Simulation summary

[LDA] trigonal TeAsCl (space group P3m1, trigonal): me* = 0.17 m0
[PBEsol] CdZn7S5Se3 (space group P3m1): me* = 0.14 m0
[r²SCAN] rhombohedral Zr3Si4C7 (space group R3m, rhombohedral): me* = 0.57 m0
[HSE06] tetragonal MgHg4Se2Te3 (space group I-4m2, tetragonal) (remark: doubtful: the gap is so narrow that the bands may be inverted): me* = 0.03 m0
[LDA] Ba2AuAs (space group R3m): me* = 0.32 m0
[vdW-DF3-opt2] GaAl6P7 (space group R3m): me* = 0.34 m0
[vdW-DF] trigonal HfPt2S3Se3 (space group P3m1, trigonal) (remark: doubtful): me* = 0.47 m0
[r²SCAN] monoclinic BaSrLa2Se6 (space group Cm, monoclinic) (remark: doubtful): me* = 1.52 m0